Zr5Bi (P21/m), no spin by r2SCAN -> mass density 7.89 g/cm³, cohesive energy (E_coh) 5.28 eV atom⁻¹, total DOS at the Fermi energy 0.744 per eV per atom
sodium iron germanide NaFe6Ge6 (Immm) by r2SCAN -> mass density 7.30 g/cm³, decomposition energy ΔE_d (compound minus competing phases) 28 meV atom⁻¹, cohesive energy (E_coh) 4.08 eV atom⁻¹, total DOS at the Fermi energy 0.37 per eV per atom